First-principles data

Task: estimate the MS-B86bl result for trigonal GaAl3As2Bi2 (#156).
Answer: energy of formation -0.11 eV/atom